Simulation summary

Within PET-OMAD-S (machine-learned potential), Au3Ag2 (I4/mmm) is found to have a ΔH$_f$ of -0.04 eV/atom. Within revTPSS, PtRhWV (Pmmm, #47) is found to have a ΔH$_f$ of -0.36 eV/atom. ordered Ga$_{0.625}$Al$_{0.375}$Sb$_{0.875}$As$_{0.125}$ (Pm, #6) was studied in DFT-r2SCAN, where its ΔH$_f$ equals -0.26 eV/atom. RuTiGe (P$\bar{6}$2m, #189) was studied in r2SCAN+rVV10, where its ΔH$_f$ equals -0.69 eV/atom. Within SevenNet-0 (machine-learned potential), ordered Mg$_{0.5}$Cd$_{0.5}$O (I$\bar{4}$2d, #122) is found to have a ΔH$_f$ of -1.84 eV/atom. MgCu2SnTe3Se (Cm) was studied in SevenNet-0 (machine-learned potential), where its ΔH$_f$ equals -0.38 eV/atom. B$_3$Al$_2$P$_4$As (R3m, #160) was studied in DFT-PBEsol, where its ΔH$_f$ equals -0.16 eV/atom. Al5PBi2Sb2 (Imm2) was studied in DFT (LDA), where its ΔH$_f$ equals -0.15 eV/atom. Within WC, SnCaAu$_2$S$_3$Te (Cm, #8) is found to have a ΔH$_f$ of -0.51 eV/atom. ordered W$_{0.5}$Mo$_{0.5}$S$_{0.5}$Se$_{1.5}$ (Pmn2$_1$, #31) was studied in rVV10, where its ΔH$_f$ equals -0.63 eV/atom. Ti6PdAu (Pm-3) was studied in PET-OMAD-S (machine-learned potential), where its ΔH$_f$ equals -0.39 eV/atom. Within DFT-PBEsol, Al3Sb2As (Cm) is found to have a ΔH$_f$ of -0.20 eV/atom. Within optB88-vdW, Zn$_2$SCl$_2$ (P$\bar{3}$m1, #164) is found to have a ΔH$_f$ of -1.09 eV/atom. Hg$_4$O$_2$TeS (Cm, #8) was studied in DFT-r2SCAN, where its ΔH$_f$ equals -0.18 eV/atom. Ga$_2$Al$_2$NAs$_3$ (Cm, #8) was studied in r2SCAN-L (remark: doubtful: it includes the strain energy of another functional's geometry), where its ΔH$_f$ equals -0.43 eV/atom. Ni4SiGe (Imma) was studied in DFT-PBEsol, where its ΔH$_f$ equals -0.43 eV/atom.